* amorphous HfO2 (6.7 OH per nm²) after substitution of Br for OH at 0.8 per nm², recoil ejection of Br from the surface, primary knock-on atom Br in the topmost position, 1 Br–Hf bond to the slab, directed along the normal toward vacuum, 1.19 nm² cell, 0 K: r²SCAN molecular dynamics (remark: not checked against measurements; it probably comes clear as an ion, and the cost of making it neutral is counted; a learned potential made the glass; from the kinematics of one elastic head-on hit from behind, so not a sputtering threshold) minimum incident He ion energy to reach the recoil threshold 31.3 eV, minimum incident Ne ion energy to reach the recoil threshold 8.84 eV, minimum incident Ar ion energy to reach the recoil threshold 6.40 eV, minimum incident Kr ion energy to reach the recoil threshold 5.69 eV, minimum incident Xe ion energy to reach the recoil threshold 6.05 eV, threshold electron energy for knock-on ejection 177 keV
* gaseous GeH3(hmds), name: (bis(trimethylsilyl)amino)germane: G0W0@ωB97X-D3(BJ)//ωB97X-D3(BJ) BE of occupied level 1 (levels counted from the highest, degeneracies grouped) 9.0 eV, BE of occupied level 2 (levels counted from the highest, degeneracies grouped) 10.6 eV, BE of occupied level 3 (levels counted from the highest, degeneracies grouped) 10.8 eV, BE of occupied level 4 (levels counted from the highest, degeneracies grouped) 11.4 eV, BE of occupied level 5 (levels counted from the highest, degeneracies grouped) 11.6 eV, BE of occupied level 6 (levels counted from the highest, degeneracies grouped) 12.3 eV
* Hf(HCl)(NH2)Cl on Hf/N-terminated HfN(100): rev-vdW-DF2 (remark: this method missed its lab check; some starts fell apart, so it may be short-lived) formation energy (reference phases: Hf(s), HCl(g), NH3(g), H2(g)) -3.74 eV
* layered hexagonal GaN co-doped with 8.33 cat% Zn and 8.33 cat% Ge, held flat, unstressed, disorder represented by a single Ga40Zn4Ge4N48 quasirandom cell: r²SCAN+rVV10 effective coordination number around Ga 3.5, average bond length of Ga 1.939 Å, effective coordination number around Zn 3.2, average bond length of Zn 1.976 Å, effective coordination number around Ge 4.1, average bond length of Ge 1.912 Å
* formation of C* and OH* from CH* and O* on the Rh(100) facet: harmonic transition-state theory on RPBE//rev-vdW-DF2 log10 of the forward rate constant in s⁻¹ at 200 °C, per site at unit coverages -4.8, log10 of the forward rate constant in s⁻¹ at 300 °C, per site at unit coverages -1.8, log10 of the forward rate constant in s⁻¹ at 400 °C, per site at unit coverages 0.3, common logarithm of the rate constant of the back reaction in s⁻¹ per site, at 300 °C and unit coverages -3.8
* Si [Fd-3m], interstitial Zn at the Frank partial of vacancy type, Burgers vector 1/3⟨111⟩, line along ⟨110⟩, fault plane (111), core structure: 5/7 ring, with every atom fourfold, one defect per 15.4 Å of line: HSE06 on r²SCAN geometries (remark: the same calculation in r2SCAN missed its lab check) binding energy to the dislocation (positive = attractive) at a Fermi level 0.17 eV above the VBM 1.01 eV, binding energy to the dislocation (positive = attractive) at a Fermi level 0.92 eV above the VBM 1.59 eV
* TiN(111) with a full layer of O on the sites of the next N layer and H on one O in three, band of the skeletal bend at Ti bonded to three N and three O (mixed with the motion of the slab's own bonds; 4 modes per cell), 0.9 nm² supercell: r²SCAN+rVV10 (remark: an idealized termination; less sure, as it couples to atoms that were held) participation of the named motion in the band 64 %
* Ti at the interface of a Σ13 (510)[001] symmetric tilt bicrystal of fcc Al, substitutional solute on the Al site, 2.46 atoms nm⁻²: r²SCAN + Landauer transport (remark: this method missed its lab check on pure metals' clean boundaries; may not be converged) added area-specific resistance vs. the undoped boundary 0.226 fΩ m², specific resistance 0.524 fΩ m², mean electron reflection probability 43.3 %, conductance per area from the Landauer formula 0.8266 ×10¹⁵ S/m²
* wurtzite-phase ZnO(10-10) carrying 3.0 terminal OH/nm², 3.0 bridging OH/nm² and 3.0 H2O/nm², reaction O-H* + InMe3 → O-InMe2* + CH4 (first ligand exchange), surface cell area 1.34 nm²: transition-state theory on HSE06-D3(BJ)//r²SCAN+rVV10 (remark: r2SCAN+rVV10 missed its lab check on barriers; other bonds change too) log10 of the rate constant in s⁻¹ from the adsorbed state at 100 °C 5.0, log10 of the rate constant in s⁻¹ from the adsorbed state at 200 °C 6.8, log10 of the rate constant in s⁻¹ from the adsorbed state at 300 °C 7.9, log10 of the rate constant in s⁻¹ from the adsorbed state at 400 °C 8.7
* near-interface V_O, amorphous SiO2 on 1L MoS2, in a-SiO2, 6.5 Å from interface 2, site bonded to 2 Si, EF at the monolayer MoS2 VBM, referenced to molecular O2: HISS (remark: one site in one model; a nearby site is lower; a lower state of another sort isn't counted; not converged with the cell's size; not checked against measurements) defect formation energy in charge state +1 7.69 eV
* the reactant complex of the gas-phase insertion SnCl2 + SiCl2 → Sn(SiCl3)Cl, singlet: PW6B95-D3(BJ)//ωB97X-D3(BJ) (remark: not checked against measurements) enthalpy change from the free reactants at 298 K -76.8 kJ mol⁻¹
* NbAl3 [I4/mmm], He trapped at a vacancy of Al, the lowest of the inequivalent Al sites, He next to 4 Nb and 8 Al, including the vacancy's formation, He taken from He gas, removed Al referred to the pure element: RPBE on rescaled r²SCAN geometries (remark: not checked against measurements) heat of solution without zero-point correction 3.66 eV, E_sol incl. r2SCAN ZPE 3.72 eV
* 4H-SiC, C–O complex (C_i–O_i), 4H polytype, charge state -1, point group Cs: PBEsol at r²SCAN's lattice carbon–carbon bond distance in the defect centre 1.407 Å, d(O–C) at the defect 1.411 Å
* surface reaction CH3N(CH)CH2CH(CH3)O(ads) + O(ads) → CH3N(C)CH2CH(CH3)O(ads) + OH(ads) on Ni(111): harmonic transition-state theory on r²SCAN+rVV10//rev-vdW-DF2 (remark: the same calculation in rev-vdW-DF2 missed its lab check on barriers; only an estimate, as no saddle converged) log10 of the forward rate constant in s⁻¹ at 200 °C, per site at unit coverages 7.2, log10 of the forward rate constant in s⁻¹ at 300 °C, per site at unit coverages 8.4, log10 of the forward rate constant in s⁻¹ at 400 °C, per site at unit coverages 9.2, common logarithm of the rate constant of the back reaction in s⁻¹ per site, at 300 °C and unit coverages 2.3
* SiCl4 adsorbed on Si-terminated Mo3Si(110) precovered with 3.7 N(CH3)2 per nm², 1.35 nm² cell: rev-vdW-DF2 (remark: this method missed its lab check on clean surfaces; the search may have missed a lower arrangement of the layer) ΔE_ads (negative for stable adsorption) -0.31 eV, ΔΔE_ads vs. clean surface (positive = weaker binding) 0.13 eV
* amorphous indium-gallium oxide (1:2 In:Ga), metal atom (of those within 4 Å) whose 1s level changes most at an O vacancy (charge +2): LAK on r²SCAN geometries (remark: such values missed their lab check; a learned potential made the glass; some sites include a lasting rearrangement of the glass) mean absolute ⁷¹Ga NQCC (C_Q) across 21 sites where that atom is Ga 28.5 MHz, smallest magnitude of the ⁷¹Ga quadrupole coupling constant C_Q over 21 sites where the metal is Ga 11.0 MHz, absolute ⁷¹Ga C_Q (highest of 21 sites where that metal is Ga) 64.6 MHz, 1σ scatter in the magnitude of C_Q(⁷¹Ga) over 21 sites occupied by Ga 15.8 MHz, average magnitude of ⁷¹Ga C_Q in GaO_3 environments (3 sites) 62.5 MHz, average magnitude of ⁷¹Ga C_Q in GaO_4 environments (16 sites) 23.7 MHz